First-principles data

With r2SCAN+D3(BJ), we obtain for a 2D sheet of Nb3VTe8 [R-3m, No. 166] (thickness of 3 layers) (remark: not the ground state) a cleavage energy E_cl of 0.42 J/m².